Calculated properties

rev-vdW-DF2 run on bulk solid Ru(GeCl3)2(CO)4, molecular crystal, space group P21/c, 2 formula units per primitive cell finished: mean Ru-C bond length = 1.965 Å, mean Ru-Ge bond length = 2.514 Å, shortest intermolecular Cl-C contact = 3.46 Å, shortest intermolecular Cl-Cl contact = 3.54 Å, shortest intermolecular O-O contact = 2.95 Å